Simulation summary

According to HSE06+SOC, electrons in MgMoO4 (I41/amd) has a highest power factor over relaxation time (300 K) of 8.0 ×10¹⁰ W/(m K² s), a highest power factor over relaxation time (600 K) of 22 ×10¹⁰ W/(m K² s) and a highest power factor over relaxation time (900 K) of 31 ×10¹⁰ W/(m K² s).